monoclinic Tl2LaAcTe3Se [C2/m, monoclinic] ((001) biaxial strain, ε = +0.5%) was studied in hybrid DFT (HSE06), where its computed smallest valence-to-conduction band gap at the same k-point equals 2.052 eV, its hole effective mass (harmonic mean over directions) equals 0.287 m_0, its elastic strain energy equals 0.287 meV atom⁻¹ and its direction-averaged in-plane stress σip (positive for tension) equals 0.241 GPa. monoclinic CoTeCl [C2/m, monoclinic] was studied in hybrid DFT (HSE06), where its computed smallest valence-to-conduction band gap at the same k-point equals 1.944 eV. Within MS-PBEl, trigonal InLaGeN2O2 [P3m1, trigonal] (constrained to the LaYGeN2O2 lattice) is found to have a computed smallest valence-to-conduction band gap at the same k-point of 1.259 eV. trigonal Mg3Pb3SSe5 [P3m1, trigonal] (under +1.5% shear between [0001] and [1-100]) was studied in vdW-DF2, where its computed smallest valence-to-conduction band gap at the same k-point equals 0.989 eV. Within DFT (r2SCAN), cubic ordered Mg0.25Zn0.75Se [P-43m, cubic] is found to have a computed smallest valence-to-conduction band gap at the same k-point of 2.129 eV. Within r2SCAN+rVV10, BaTa2Sb2O11 [Cm] (on the lattice of SrTa2Sb2O11) is found to have a computed smallest valence-to-conduction band gap at the same k-point of 2.693 eV. monoclinic TiMgS3 [C2/c, monoclinic] (constrained to the MgSiS3 lattice) was studied in hybrid DFT (HSE06), where its computed smallest valence-to-conduction band gap at the same k-point equals 2.280 eV. In3Ga3P2As4 [P3m1] was studied in TPSS (remark: doubtful: the gap is so narrow that the bands may be crossed or inverted), where its computed smallest valence-to-conduction band gap at the same k-point equals 0.142 eV. C5H4N2O3S2 [P-1] (-3.6% biaxial strain in the (001) plane, other dimensions held) was studied in HSE06+D3(BJ), where its computed smallest valence-to-conduction band gap at the same k-point equals 3.178 eV. ramsdellite TiO2 [Pnma] (+2% biaxial strain in the (100) plane) was studied in GW (G0W0@r2SCAN), where its computed smallest valence-to-conduction band gap at the same k-point equals 4.138 eV. Measurements on unstrained TiO2 (anatase, I41/amd) find a smallest direct gap of 3.5 eV. tetragonal SrCsP [P4/nmm, tetragonal] was studied in hybrid DFT (HSE06), where its computed smallest valence-to-conduction band gap at the same k-point equals 2.055 eV, its Hill-averaged shear modulus GH equals 9.09 GPa, its Hill-averaged Young's modulus equals 23.76 GPa, its elastic stiffness constant C11 equals 41.00 GPa, its elastic stiffness constant C12 equals 6.17 GPa and its elastic stiffness constant C13 equals 13.91 GPa. stannite CdCu2GeTe4 was studied in hybrid DFT (HSE06), where its computed smallest valence-to-conduction band gap at the same k-point equals 0.748 eV. monoclinic Ti3SrO7 [P21/m, monoclinic] (-1% uniaxial strain parallel to [100]) was studied in evGW0@r2SCAN, where its computed smallest valence-to-conduction band gap at the same k-point equals 5.170 eV. Within DFT (PBEsol), tetragonal VIn2AsO8 [I-4, tetragonal] is found to have a computed smallest valence-to-conduction band gap at the same k-point of 2.357 eV. monoclinic potassium tetrachloroplumbate(II) [C2/m, monoclinic] was studied in hybrid DFT (HSE06), where its computed smallest valence-to-conduction band gap at the same k-point equals 4.500 eV. cubic tungstic oxide (under +1.5% shear between [110] and [001]) was studied in hybrid DFT (HSE06), where its computed smallest valence-to-conduction band gap at the same k-point equals 2.777 eV, its elastic strain energy equals 0.748 meV atom⁻¹ and its shear stress equals 1.163 GPa. Experiment gives unstrained WO3 (P21/c) a smallest direct gap of 3.5 eV (direct optical gap, photoelectrochemical).